First-principles data

At the r2SCAN+rVV10 level, anatase TiO2 with 4 Sc for Ti and 2 O vacancies in 8 formula units (lowest arrangement found, stress-free, space group C2/m) (remark: not checked against measurements; the anatase cell is partly reconstructed) shows a mean bond length of Sc of 2.112 Å, a shortest bond of Sc of 2.044 Å, an effective coordination number of Sc of 5.9, a largest displacement of Sc from its ideal site of 1.00 Å, a mean bond length of Ti of 1.841 Å and a shortest bond of Ti of 1.794 Å. At the transition-state theory on r2SCAN-D4//PBE0-D3(BJ) level, the gas-phase reaction ZrCp(NMe2)3 + NH3 → ZrCp(NH2)(NMe2)2 + HNMe2 (remark: not checked against measurements; the barrier from the reactants' complex may be much higher) shows a log10 of the rate per molecule in s⁻¹ under 100 Pa of the co-reactant (200 °C) of -0.9, a log10 of the rate per molecule in s⁻¹ under 100 Pa of the co-reactant (300 °C) of -0.4 and a log10 of the rate per molecule in s⁻¹ under 100 Pa of the co-reactant (400 °C) of 0.0. At the r2SCAN on rescaled PBEsol geometries level, an unsupported (110) film with a thickness of 1.2 nm, made of CoAl [Pm-3m] (slab of 6 atomic layers, ordered F adlayer (8.9 atoms/nm²) on the top surface) (remark: this method missed its lab check on elements' work functions) shows a work function (mean of the top and bottom faces) of 5.00 eV. At the rev-vdW-DF2 level, the surface reaction CHOH_ads → COH_ads + H_ads on single-crystal Co(0001) (remark: this method missed its lab check; no saddle was found on the path) shows an energy of the proposed path's top above the adsorbed reactant of 0.16 eV. At the HSE06 on r2SCAN+rVV10 geometries level, Si-doped, O-deficient polar orthorhombic Pca2_1 HfO2 with Si on 3.12% of cation sites and uncompensated vacancies on 3.12% of O sites (zero stress, single Hf31SiO62 SQS cell, homogeneous polarization switching with polar and spacer layers interchanged) (remark: not checked against measurements) shows a switching barrier of 63.1 meV per formula unit. At the r2SCAN+rVV10 level, the band of the N-C stretch of CH3 bonded to N (mixed with the C-C stretch of CH3 bonded to C; skeletal bend at Hf bonded to Ge and three N; the lower in wavenumber of 2 such; 3 modes per cell) at the reacting site after the step Ge-H* + Hf(NEtMe)4 → Ge-Hf(NEtMe)3* + HNEtMe on Ge(100)-(2×1), with one H on each dimer atom (1.3 nm² cell) (remark: the product may have lower forms) shows a harmonic wavenumber (intensity-weighted mean) of 1017 cm-1. According to r2SCAN+rVV10, COS-adsorbed hydroxylated m-ZrO2 (-111) surface, 4.5 bridging OH groups/nm² (adsorbed without dissociation, 0.75/nm²) (remark: a bond of the surface opens) has a deformation energy of the surface of 1.34 eV, a deformation energy of the adsorbate of 2.04 eV, an interaction energy of the deformed adsorbate and surface of -4.54 eV, a nonlocal dispersion term of the adsorption energy of -0.28 eV, a zero-point energy change on adsorption of 0.06 eV and a highest harmonic wavenumber of the adsorbate of 1574 cm-1. At the rev-vdW-DF2 level, the reaction CH2C(C)C* + O* → CHC(C)C* + OH* on Ru(10-15) (remark: not checked against measurements) shows a reaction energy (each species adsorbed separately) of 1.02 eV. At the DFT (r2SCAN) level, an O atom (bonded to 2 In and 2 Zn; 3.95 Å from the defect) at interstitial H (charge -1; as a hydroxyl; nearest metals Zn at 2.3 Å, Ga at 2.3 Å, In at 2.6 Å, Ga at 2.7 Å and Ga at 3.2 Å) in InGaZnO4 in the amorphous state (remark: not checked against measurements; a learned potential made the glass; it may ionize in a larger cell; metals trap two of the electrons, and in HSE06 such forms are almost never as stable as charge +1; includes a lasting rearrangement of the glass; without the cell's charged background, about 0.2 eV higher per unit of positive charge; with the core hole its sign may differ) shows an initial-state O 1s binding-energy shift (relative to its element's mean in the defect-free film) of -0.33 eV and an initial-state O 1s binding-energy shift (relative to the same atom without the defect) of -0.23 eV. According to rev-vdW-DF2, Al(CH3)Cl2(a) → AlCl2(a) + CH3(a), θ-CuAl2(001), Al termination (remark: this method puts whole depositions too far uphill) has a reaction energy (each species adsorbed separately) of 0.22 eV. According to PBE0-D3(BJ) on r2SCAN+rVV10 geometries, the reaction Zr-O + HF → Zr-F + H-O of one molecule with one Zr-O bond in Zr2Al2O7 in the amorphous state (at one 2.22 Å bond selected for low product energy, attacked Zr coordinated by 7 O, leaving O by 3 Zr, Zr–O–Zr angles of 87° and 104° to the breaking bond) (remark: a learned potential made the glass) has a computed gap of the cell at Γ (before the molecule comes) of 6.20 eV. According to r2SCAN+rVV10, CO on clean Pt(111) (adsorbed without dissociation, 0.94/nm²) has a shortest bond from adsorbate C to surface Pt of 2.09 Å and a largest change in C-O bond length on adsorption of 0.054 Å. According to optB88-vdW//rev-vdW-DF2, the loss of one O atom from adsorbed MoO2F2 to the Mo(110) surface, leaving MoOF2* and O*, at a boron precoverage of 23.2 atoms per nm² (slab cell with a surface area of 1.12 nm²) (remark: the same calculation in rev-vdW-DF2 missed its lab check on clean surfaces' barriers) has an energy of the transition state relative to the gas-phase reactant of -1.21 eV. According to rev-vdW-DF2//r2SCAN+rVV10, initially clean β-Si3N4(10-10) with 3.0 Cl/nm² adsorbed (1.32 nm² slab cell) (remark: a rebuilt layer, which a real surface needn't reach) has a shift of the vacuum level from the unmodified surface (against the potential deep in the slab) of -0.08 eV. According to HISS, an O vacancy near the interface of amorphous HfO2 on amorphous SiO2 (3.1 Å into the amorphous SiO2 from interface 1, at a site bonded to 2 Si) (remark: one site in one model; the same calculation in HSE06 missed its lab check) has an effective correlation energy U (charge +1) of -1.08 eV, an effective correlation energy U (charge 0) of 2.86 eV and an effective correlation energy U (charge -1) of 0.65 eV. According to r2SCAN-D4//ωB97X-D3(BJ), the gas-phase dissociative electron attachment e⁻ + TiCl3(NEtMe) → TiCl2(NEtMe)⁻ + Cl (remark: not checked against measurements) has a thermochemical threshold energy at 0 K of 3.33 eV. At the DFT-PBEsol level, antipolar orthorhombic (Pbca) Hf0.5Zr0.5O2 with Ge on 6.25% of the cation sites (clamped to the polar phase's (001) plane at -1% biaxial strain, in its own lowest orientation, one quasi-random Hf15Zr15Ge2O64 cell) (remark: not checked against measurements) shows a shortest edge of the pseudocubic cell of 4.964 Å, a middle edge of the pseudocubic cell of 5.055 Å and a longest edge of the pseudocubic cell of 5.214 Å. At the DD-r2SCAN level, Mn_Sn in cassiterite (SnO2) (most stable geometry for each charge state) (remark: the supercell may bias an open shell's anisotropy; not checked against measurements) shows a slope of the formation energy with tensile biaxial strain in the (001) plane (charge 0) of 121 meV/% and a slope of the formation energy with tensile strain under uniaxial stress along [100] (charge 0) of 24 meV/%. According to RPBE-D3//r2SCAN+rVV10, BuSH adsorbed on amorphous SiO2 with 4.1 OH per nm² (adsorbed without dissociation, 0.69/nm²) (remark: the same calculation in r2SCAN+rVV10 missed its lab check; one small patch, and a learned potential made the glass; the surface is metastable, as it has a lower form) has an adsorption energy (negative if bound) of -0.87 eV. According to optB86b-vdW on r2SCAN geometries, vacancy-mediated migration of Cu in HfB2 [P6/mmm] (substituting for Hf, as a complex with a vacant Hf site) (remark: the same calculation in r2SCAN missed its lab check; may not be converged with the cell's size; an upper bound) has an activation energy of diffusion at a fixed vacancy concentration of 4.59 eV. At the DFT (r2SCAN) level, a Zn atom (bonded to 4 O; 3.54 Å from the defect) at an O vacancy holding two H (charge 0; as two H on metals; the missing O was bonded to 1 Ga and 3 Zn; nearest metals Ga at 1.9 Å, Zn at 2.0 Å, Zn at 2.0 Å, Zn at 2.3 Å and Ga at 3.4 Å) in amorphous In-Ga-Zn-O (In:Ga:Zn = 1:3:6) (remark: such values missed their lab check; a learned potential made the glass) shows a quadrupole coupling C_Q of ⁶⁷Zn of 19.3 MHz and a field-gradient asymmetry η of 0.81. At the r2SCAN+rVV10 level, MoCl5 adsorbed on a full inhibitor layer of thiophene (bound by thiophene → C4H3S* + ½ H2; 3.9 per nm²) on clean TiN (100) facet (in-plane cell area 1.78 nm²) shows a shortest distance from the molecule's Mo to an inhibitor's S of 2.60 Å, a shortest distance from the molecule's Cl to the surface's Ti of 2.40 Å, a height of the precursor's Mo above the undisturbed layer's top heavy atom of -0.5 Å and a net Bader charge of the adsorbed molecule of -1.29 e. At the r2SCAN-D4/SMD//B3LYP-D4 with 12 explicit outer waters level, the aqueous half-reaction [Cu(S2O3)(H2O)3] + e⁻ ⇌ [Cu(S2O3)(H2O)3]⁻ (ligand, in any protonation state: thiosulfate) (remark: the method's mean absolute error on like measurements is 0.30 V) shows a standard reduction potential vs SHE of 0.14 V. According to PBEsol ΔSCF on r2SCAN+rVV10 geometries, a C atom (in C8H12Pt; bonded to H, 2 C and Pt) of reacted Pt(MeCp)Me3 (split into C8H12Pt (on Al and Ru), CH3 (on Al and Ru) and H (on Ru)) on clean (110)-oriented RuAl surface (1.00 nm⁻² coverage) (remark: its lab check passed, but had no case like this; other products may be lower) has a core-level C 1s binding energy (from the Fermi level, calibrated to one measured line) of 284.10 eV.